DFT results

| Compound | Space group | Case | Method | Remark | Result |
|---|---|---|---|---|---|
| tetragonal CdHf₂Zn | P4/mmm | - | DFT (r2SCAN) | - | V/N 19 Å3/atom |
| tetragonal MgMoPd₆ | P4/mmm | - | DFT-PBEsol | - | bulk resistivity at room temperature 38 uOhm cm |
| tetragonal GaN₂Sc | P4mm | at the lattice parameters of ScAlN₂ | hybrid DFT (HSE06) | - | mean nearest-neighbour distance 2.071 angstrom; mean bond length between the Ga site and its 6 nearest neighbours 2.132 angstrom |
| hexagonal In₂Ni₃Sn | P6/mmm | - | DFT-PBEsol | - | E_form -0.2 eV atom⁻¹ |
| monoclinic O₇Sc₂Ti₂ | C2/m | - | rigid-ion Morse (force field) | - | V/N 13 Å3/atom |
| monoclinic Br₂Cl₄GeRbSc | C2 | - | DFT-PBEsol | - | static εr 11 |
| monoclinic Mo₂SSe₂Te | Pm | +1% isotropic strain within the (001) plane | LDA (VWN) | - | computed smallest direct gap 1.345 eV |
| MoGe | P4/nmm | - | PET-OMAD-S (machine-learned potential) | - | lowest optical phonon frequency at Γ (imaginary shown as negative) 160.6 cm^-1 |
| trigonal palladium(IV) oxide | P3̄m1 | - | DFT (LDA) | doubtful: it relaxed to a cell whose proportions differ from the given one's by over 8% | average electron effective mass 0.69 m0 |
| tetragonal CeIn₃Pt | I4mm | - | HSEsol | - | computed E_gap 0.0 eV |
| monoclinic GeO₄Ti | C2/m | - | DFT (r2SCAN) | without LO-TO splitting | highest Γ-point phonon frequency 824 cm^-1 |
| Si2MoWO10 | P-1 | - | DFT-PBEsol | - | Debye temperature (elastic) 470.2 K |
| monoclinic bismuth tribromide | C2/m | - | r2SCAN+rVV10 | - | shortest center-to-vertex distance in the Bi coordination polyhedron 2.871 angstrom; longest center-to-vertex distance in the Bi coordination polyhedron 2.878 angstrom |
| monoclinic CHfNTi | P2/m | - | hybrid DFT (HSE06) | - | computed E_gap 0.0 eV |
| LaTiO | P4/nmm | - | PBEsol+DMFT | - | computed E_gap 0.0 eV |
| In2Ga2S5Se | C2 | -4.5% uniaxial strain along [100] | hybrid DFT (HSE06) | - | computed E_gap 1.0 eV |